DFT results

formula	method	remark	enthalpy of reaction at 298 K [kJ/mol]
gas-phase reaction SeH(NCO) → Se + HNCO	ωB97M(2)//PBE0-D3(BJ)	not checked against measurements	98.7